tetragonal PtAgCu [I4mm], constrained to the AuAgCu lattice by GGA-PBEsol -> phonon-limited resistivity at 300 K 4.0 μΩ cm
tetragonal CaTiPt₂Al [I4̄m2] by GGA-PBEsol -> phonon-limited resistivity at 300 K 56.8 μΩ cm